DFT results

Compound; Symmetry; Case; Method; Result
barium aluminum thorium oxide (Ba3Al2ThO8); P21, #4; -; Boltzmann equation in the hybrid HSE06; phonon ⟨Γ/ω⟩ at 600 K (HSE06, BTE) 10.82 %
Mg2Cr2VO2(PO4)3; P1, #1; temperature: 600; Boltzmann equation in the hybrid HSE06; "phonon ⟨Γ/ω⟩ at 600 K (HSE06, BTE) 3.23 %; coherence (tunnelling) conductivity normalised to total κL at 600 K (HSE06 + BTE) 28.55 %"
MgCrP2O7; P-1, #2; temperature: 600; Boltzmann equation in the hybrid HSE06; "phonon ⟨Γ/ω⟩ at 600 K (HSE06, BTE) 4.52 %; coherence (tunnelling) conductivity normalised to total κL at 600 K (HSE06 + BTE) 30.39 %"
V2SiO5; Fddd, #70; temperature: 600; Boltzmann equation in the hybrid HSE06; "phonon ⟨Γ/ω⟩ at 600 K (HSE06, BTE) 2.92 %; coherence (tunnelling) conductivity normalised to total κL at 600 K (HSE06 + BTE) 14.88 %"